Task: estimate the DFT-PBEsol result for Zn5MgSe3Te3 (space group #156).
Answer: formation energy from the elements -0.6 eV atom⁻¹

Q: What does DFT-PBE give for Al4N3P (space group #156) (remark: doubtful: it includes the strain energy of another functional's geometry)?
A: The formation energy from the elements is -0.9 eV atom⁻¹.

Task: estimate the MACE-MPA-0 (machine-learned potential) result for GaB3N2As2 (space group #25) (remark: doubtful: it includes the strain energy of another functional's geometry).
Answer: formation energy from the elements 0.2 eV atom⁻¹

Task: estimate the r2SCAN+rVV10 result for KNa2SbBr6 (space group P4/m) (remark: doubtful: it includes the strain energy of another functional's geometry).
Answer: formation energy from the elements -1.4 eV atom⁻¹

Task: estimate the MACE-MPA-0 (machine-learned potential) result for SnGa2CdO6 (space group #187).
Answer: formation energy from the elements -1.4 eV atom⁻¹

Q: What does SevenNet-0 (machine-learned potential) give for CuNi (space group #187)?
A: The formation energy from the elements is 0.0 eV atom⁻¹.

Task: estimate the optB88-vdW result for Al4Au4ZrBa (space group #99) (remark: doubtful: it includes the strain energy of another functional's geometry).
Answer: formation energy from the elements -0.6 eV atom⁻¹

Task: estimate the DFT-PBE result for BAlNP (space group #26).
Answer: formation energy from the elements -0.6 eV atom⁻¹

Q: What does DFT (r2SCAN) give for Ca6SiGeO2 (space group #44) (remark: doubtful: it includes the strain energy of another functional's geometry)?
A: The formation energy from the elements is -1.7 eV atom⁻¹.

Task: estimate the DFT-PBEsol result for Mg5Ag3 (space group #38).
Answer: formation energy from the elements -0.1 eV atom⁻¹

Task: estimate the optB88-vdW result for W2Mo2SeTe7 (space group P3m1).
Answer: formation energy from the elements -0.1 eV atom⁻¹

Q: What does SevenNet-l3i5 (machine-learned potential) give for antiperovskite PbSr3O (space group #221)?
A: The formation energy from the elements is -1.5 eV atom⁻¹.

Q: What does PBE+D3(BJ) give for Ga2B2N3Sb (space group #25)?
A: The formation energy from the elements is -0.2 eV atom⁻¹.

Q: What does DFT (r2SCAN) give for rutile WO2 (space group #136) (remark: doubtful: it includes the strain energy of another functional's geometry)?
A: The formation energy from the elements is -2.0 eV atom⁻¹.
When WO2 (P21/c) is measured, the formation enthalpy is -563 kJ/mol, or -1.95 eV/atom (298 K).

Q: What does revPBE give for Mn3S2Se (space group #119) (spins ferromagnetic)?
A: The formation energy from the elements is -0.6 eV atom⁻¹.

Q: What does DFT-PBE give for Ho2Co7B3 (space group P6/mmm)?
A: The formation energy from the elements is -0.4 eV atom⁻¹.